DFT results

- gas-phase reaction Ti(NMe2)(OiPr)3 → Ti(NMe2)(OiPr)2 + OiPr: PBE0-D3(BJ) (remark: not checked against measurements) bond dissociation enthalpy, ΔH_298 396.7 kJ mol⁻¹, ΔS of reaction at T = 298 K and p = 1 bar 200 J/(mol K)
- gas-phase reaction Ta(GeH3)Cl4 → TaCl4 + GeH3: PBE0-D3(BJ) (remark: not checked against measurements) bond dissociation enthalpy, ΔH_298 172.1 kJ mol⁻¹, ΔS of reaction at T = 298 K and p = 1 bar 151 J/(mol K)
- gas-phase reaction Zr(OH)4 → Zr(OH)3 + OH: ωB97M(2)//PBE0-D3(BJ) (remark: not checked against measurements) bond dissociation enthalpy, ΔH_298 517.5 kJ mol⁻¹
- gas-phase reaction SbBr3 → SbBr2 + Br: PBE0-D3(BJ) bond dissociation enthalpy, ΔH_298 269.2 kJ mol⁻¹, ΔS of reaction at T = 298 K and p = 1 bar 138 J/(mol K)
- the gas-phase reaction IrCp(CO)(SMe2) → IrCp(CO) + Me2S: PBE0-D3(BJ) (remark: not checked against measurements; a ground state's spin is unsure) bond dissociation enthalpy, ΔH_298 211.1 kJ mol⁻¹, ΔS of reaction at T = 298 K and p = 1 bar 193 J/(mol K)
- gas-phase reaction Al(OMe)3 → Al(OMe)2 + OMe: ωB97M(2)//PBE0-D3(BJ) (remark: not checked against measurements) bond dissociation enthalpy, ΔH_298 472.5 kJ mol⁻¹
- gas-phase reaction Pd(PMe3)3 → Pd(PMe3)2 + PMe3: PBE0-D3(BJ) (remark: not checked against measurements) bond dissociation enthalpy, ΔH_298 87.7 kJ mol⁻¹, ΔS of reaction at T = 298 K and p = 1 bar 148 J/(mol K)
- gas-phase reaction TiCl3(O2CH) → TiCl3 + O2CH: ωB97M-V//PBE0-D3(BJ) (remark: not checked against measurements) bond dissociation enthalpy, ΔH_298 366.8 kJ mol⁻¹, reaction Gibbs energy, Δ_rG, at T = 298 K and p = 1 bar 314 kJ mol⁻¹, reaction Gibbs energy, Δ_rG, at T = 500 K and p = 1 bar 278 kJ mol⁻¹, reaction Gibbs energy, Δ_rG, at T = 700 K and p = 1 bar 242 kJ mol⁻¹